With HISS, we obtain for an O vacancy with added S near the interface of amorphous HfO2 on amorphous SiO2 (0.3 Å into the amorphous HfO2 from interface 1) (remark: one site in one model; includes a wider rearrangement of the stack; the same calculation in HSE06 missed its lab check) a transition level above valence band of amorphous HfO2 (+2/0) of 2.12 eV.